Within MACE-MPA-0 (machine-learned potential), Al3BSb2As2 [Pmm2] is found to have a bulk modulus of 68 GPa.
Within GFN1-xTB (tight binding), LiAg7 [Fm-3m] (-0.8% uniaxial strain along [110]) is found to have a volume of 18.4 Å³/atom.